Formula; Symmetry; Case; Functional; Remark; Result
MoC; P6̄m2, hexagonal; Ir in solid solution, chemical potentials bounded by the elemental phases or spontaneous vacancy formation, competing compounds not considered; r²SCAN; this method missed its lab check; "Mo-rich equilibrium activation enthalpy of diffusion via V_Mo, with its most stable site as the zero of energy 8.97 eV; activation energy for Mo-vacancy-mediated diffusion at equilibrium under C-rich conditions, referenced to the most stable site 8.54 eV"
Al,Gd-codoped polar orthorhombic (Pca2_1) Hf₀.₅Zr₀.₅O₂ with Al on 3.12% and Gd on 3.12% of the cation sites and compensating vacancies on 1.56% of the O sites; -; σ = 0, Hf₁₅Zr₁₅AlGdO₆₃ SQS (one configuration), homogeneous P reversal through P4_2/nmc; r2SCAN+rVV10; "this method missed its lab check; real films switch at far lower fields"; "intrinsic coercive field for forward switching, from the steepest slope of the energy path 9.5 MV/cm; theoretical intrinsic coercivity from the steepest slope of the polarization-reversal path, backward 8.6 MV/cm"
As dangling-bond centre with one As, one Ga and one In neighbour near the interface of Al₂O₃ and As-terminated In₀.₅Ga₀.₅As(001); -; 1.4 Å into the In0.5Ga0.5As from interface 2, the lower As-terminated (001) face of In0.5Ga0.5As against Al2O3, total charge 0, reaction: among the atoms of As• + H2S, a step that forms As-S; RPBE; "one path at one site in one model; not checked against measurements"; energy change from the isolated neutral dangling bond and gaseous H₂S to the final state 0.54 eV
180° (110) wall between ferroelectric domains of Pca21 orthorhombic Zr₀.₇₅Hf₀.₂₅O₂; -; with the tetragonal pattern kept and the polar layers shifted by half a cell, cations ordered with one Hf in each 12-atom cell; r²SCAN; "not checked against measurements; the cell's two walls differ"; "σDW 335.1 mJ/m²; barrier to translate the whole wall by one step with each O remaining in its original cation tetrahedron 18.9 mJ/m²"
GaN; -; lithium-scandium pair (LiGa–ScGa), spin state with total moment 2 μB for defect charge 0 and 1 μB for defect charge -1; r²SCAN; "the spin is unsure; from an extrapolated curve; such barriers missed their lab check, and real ones can be far lower"; "hole capture barrier Eb (classical, CCD, initial charge state q = -1) 0.00 eV; Marcus barrier for hole capture in charge state -1 0.00 eV"
α-cristobalite SiO2(101) with 4.9 single silanols per nm²; -; band of the O-H stretch of OH bonded to Si (one mode per cell) at the reacting site before the step O-SiH2I* + H2O → O-SiH2(OH)* + HI (earlier: SiH2I2 binds at O-H and loses I as HI), 1.6 nm² cell; r2SCAN+rVV10; not checked against measurements; out-of-plane IR intensity per cell 38 km/mol
amorphous 5:1:6 indium-gallium-zinc oxide; -; "O atom (bonded to 2 In, 1 Ga and 1 Zn; 3.08 Å from the defect) at an O vacancy holding one H (charge -1; as H on metal; the missing O was bonded to 3 In and 1 Ga; nearest metals In at 2.2 Å, In at 2.6 Å, Ga at 2.7 Å, In at 2.8 Å and In at 3.3 Å)"; HSE06 on r2SCAN geometries; "such values missed their lab check; a learned potential made the glass; it may ionize in a larger cell; metals trap two of the electrons, and in HSE06 such forms are almost never as stable as charge +1"; ¹⁷O C_Q 1.82 MHz
the gas-phase reaction CoCp2 + Si(NH2)4 → Co(NH2)Cp + Si(NH2)3(cyclo[CHCHCHCHCH]); -; "second reactant: a molecular model of an amino group; surface modeled: silicon nitride"; ωB97X-D3(BJ); another of the model's groups binds in the highest saddle, which may lie too low; "TS entropy relative to separated reactants at 298 K and 1 bar, quartet path -170.4 J/(mol K); ΔZPE‡ (quartet path, from separated reactants) 10.2 kJ mol⁻¹"
GaAs(110) surface without adsorbates; -; neutral S atom on As's site, cell cross-section 1.35 nm² parallel to the surface; r2SCAN+rVV10; "this method missed its lab check; may include the trapping of the dopant's carrier"; "surface segregation energy from the 6th atomic layer, negative if favorable -0.94 eV; segregation energy from the sixth atomic layer to the second atomic layer, negative if favourable -0.46 eV; 6th-to-3rd-layer segregation energy, negative when segregation is favoured -0.25 eV; energy of the atom in the fourth layer relative to the sixth layer -0.23 eV"
interstitial H in amorphous In-Ga-Sn-Zn oxide (In:Ga:Sn:Zn = 2:1:1:2); -; mean over sites; HSE06 + transition-state theory with r2SCAN prefactors; "a learned potential made the glass; not checked against measurements"; "log10(k/s⁻¹) for the lowest-barrier proton transfer between O atoms at 100 °C, q = +1 4.3; log10(k/s⁻¹) for the lowest-barrier proton transfer between O atoms at 250 °C, q = +1 6.8; log10(k/s⁻¹) for the lowest-barrier proton transfer between O atoms at 400 °C, q = +1 8.2"
c-[CH(O)CH₂CH₂CHCHCH₂CH₂CH]* + O* → c-[C(O)CH₂CH₂CHCHCH₂CH₂CH]* + OH* on Pt(111); -; -; r2SCAN+rVV10//rev-vdW-DF2; the same calculation in rev-vdW-DF2 missed its lab check; Ea relative to separately adsorbed reactants 1.74 eV
monoclinic ZrO₂; -; gallium-niobium pair (GaZr–NbZr), charge -1, spin 1/2, about C1 symmetry, nucleus: Ga with 5 O at 1.93 to 2.09 Å, part of the defect, 3.15 Å from the atom with the most spin; r2SCAN on HSE06 geometries; "the isotropic part lacks core polarization; in a test radical the isotropic part was over 25% off the all-electron value"; "isotropic hf interaction constant a of ⁶⁹Ga 147 MHz; ⁶⁹Ga anisotropic hyperfine parameter b (A∥ = a + 2b) 0.88 MHz"
Ru₄₅W₃₀C₂₅ in the amorphous state; -; melt-quenched, static structure; r2SCAN + Kubo-Greenwood on PBEsol geometries; "this method missed its lab check on glasses; some light atoms bonded to each other; a learned potential made the glass"; residual dc resistivity 146 uOhm cm
an O vacancy with added N near the interface of Al2O3 on Ga-terminated GaAs(001); -; 0.1 Å into the amorphous Al2O3 from interface 1, the upper cation-terminated (001) face of GaAs against Al2O3; TASK; "one site in one model; the same calculation in HSE06 missed its lab check"; energy of the 0/-1 transition level relative to the valence-band edge of GaAs 0.00 eV
amorphous Ta2O5 with 4.7 OH per nm²; -; etch step *Ta + *OH + HF(g) → *Ta-F + H2O(g) (HF turning OH into H2O), at a site with one Ta that starts bonded to O at 1.90, O at 1.90, O at 1.90, O at 2.04, O at 2.09 and O at 2.10 Å, 1.27 nm² cell; r2SCAN+rVV10; "one patch of a glass that a learned potential made; the saddle covers only a later part of the step; the surface is metastable, as it has a lower form"; "Ta-F distance at the transition state (a bond that the reaction forms) 2.62 Å; O-H distance at the transition state (a bond that the reaction forms) 1.20 Å; scissile F–H bond length in the transition structure 1.12 Å; scissile O–Ta bond length in the transition structure 2.08 Å"
HfZrO4; Pc; Y on Zr's site next to a vacancy of O, polar orthorhombic phase, Hf and Zr in alternate (001) planes, charge +2, spin 1/2, on the O site with 1 Hf and 2 Zr at a mean 2.11 Å, about C1 symmetry, nucleus: O with 1 Zr at 2.13 Å, 2 Hf at 2.18 Å and 1 Y at 2.79 Å, 2.62 Å from the atom with the most spin; HSE; -; atomic p spin population ρp (PAW sphere) 0.029 electrons
clean (100) surface of copper; -; "N atom (in C6H18N3Sn; bonded to 2 C and Sn, and to Cu of the surface) of reacted Sn(NMe2)4 (split into C6H18N3Sn (on Cu) and C2H6N (on Cu)), adsorbate coverage of 0.99 per nm²"; r2SCAN+rVV10; other products may be lower; "d_min(N–C) 1.46 Å; N-C bond length (max) 1.47 Å; bond distance R(N–Sn) 2.20 Å; d(N–Cu_surf) 2.04 Å; Δz above the uppermost heavy atom of the adsorbate-free surface 2.2 Å"
LaF₃(0001); -; ligand transfer F* + BF2Cl → Cl* + BF3, which hands Cl to a top La atom (originally bonded to 9 F), simulation cell with a 1.33 nm² cross-section parallel to the surface; ωB97M-V//r2SCAN+rVV10; not checked against measurements; "energy of the most strongly bound state found relative to the separated reactants -2.19 eV; ΔE_rxn from the most strongly bound state found to the separated products 1.33 eV"
amorphous 1:1:2 indium-gallium-zinc oxide; -; "O atom (bonded to 2 Ga and 1 Zn; 3.18 Å from the defect) at an O vacancy (charge +2; the missing O was bonded to 4 Zn; nearest metals Zn at 2.2 Å, Zn at 2.5 Å, Zn at 2.6 Å, Ga at 3.3 Å and Ga at 3.6 Å)"; r²SCAN; "not checked against measurements; a learned potential made the glass; without the cell's charged background, about 0.2 eV higher per unit of positive charge; with the core hole its sign may differ"; "initial-state O 1s core-level binding energy shift relative to the O average in the defect-free film 0.74 eV; O 1s binding energy shift in the initial-state approximation, relative to the same atom without the defect 0.18 eV"
cubic diamond (C); -; interstitial iron (Feᵢ), q = -2; HSE06 (partly with r2SCAN force constants) + T-matrix; "not checked against measurements; from a small supercell, whose images affect the defect strongly"; lowest resonance frequency in phonon scattering from the phase shifts, including broad resonances 8.2 THz
Zr; P6₃/mmc, hexagonal; vacancy-assisted platinum migration, substitutional on the Zr site, paired with V_Zr; optB86b-vdW on r2SCAN geometries; not checked against measurements; "migration energy in the (001) plane 0.94 eV; upper bound on the 3D migration barrier 0.94 eV; highest saddle-point energy for solute jumps, relative to the most stable solute–vacancy pair 0.96 eV; impurity–vacancy binding energy (positive if attractive) 0.17 eV"
protolytic elimination of CH₃OH from Ta(CH₃O)₃(OH)₂ + H₂O to form Ta(CH₃O)₂(OH)₃ in the gas phase; -; -; transition-state theory with Eckart tunneling on r2SCAN-D4//ωB97X-D3(BJ); "the same calculation in ωB97M-V missed its lab check on rates; overstated, as the saddle lies below the reactants"; "log10 of the bimolecular rate constant in cm³/(molecule·s) at 100 °C (high-pressure limit) -12.2; log10 of the bimolecular rate constant in cm³/(molecule·s) at 200 °C (high-pressure limit) -12.6; log10 of the bimolecular rate constant in cm³/(molecule·s) at 300 °C (high-pressure limit) -12.8; log10 of the bimolecular rate constant in cm³/(molecule·s) at 400 °C (high-pressure limit) -13.0"
(001) slab of Hf₀.₅Zr₀.₅O₂ in the polar orthorhombic Pca2_1 phase between the NiO₂ faces of shorted LaNiO₃(001) electrodes; -; 8 cation planes thick, ordered alloy, cubic perovskite LaNiO3 strained to fit the film, abrupt single-domain model, polarization counted from cubic fluorite; self-consistent HSE06 on r2SCAN+rVV10 geometries; "not checked against measurements; the electrode is strained by up to 6.2%; an electrode reconstructed; a band edge is near the Fermi level in r2SCAN+rVV10, so carriers may spill into the film; a hybrid is unreliable in the metal"; internal electric field along the film normal (positive along the polarization) -1.5 MV/cm
monolayer of MoS2; -; one impact of a neutral 25 eV F atom, incident along the normal, on a line that passes 1.44 Å from S at the top and 1.89 Å from S at the top, slab at 0 K, depths below the host's highest atom, negative above it; r2SCAN molecular dynamics; one trajectory, not a mean; "kinetic energy of the projectile at t = 0.6 fs 25.45 eV; kinetic energy of the projectile at t = 4.5 fs 25.67 eV; kinetic energy of the projectile at t = 8.4 fs 25.85 eV; kinetic energy of the projectile at t = 12.3 fs 25.01 eV; kinetic energy of the projectile at t = 16.3 fs 21.14 eV; kinetic energy of the projectile at t = 20.8 fs 17.95 eV"